* wurtzite AlN (P63mc), calcium–germanium complex (CaAl–GeAl), charge -1, spin 1/2, about C1 symmetry, nucleus: N with 3 Al at 1.88 to 1.90 Å and 1 Ge at 2.00 Å, 2.0 Å from the atom with the most spin: HSE (remark: this charge is never the stable one) ¹⁴N HFC principal value A_ii (lowest in magnitude) 67.1 MHz, intermediate-magnitude principal value of the ¹⁴N hyperfine tensor 67.3 MHz, largest-magnitude principal value of the ¹⁴N hyperfine tensor 85.9 MHz, core-polarization contribution to the ¹⁴N isotropic hyperfine coupling constant -5.09 MHz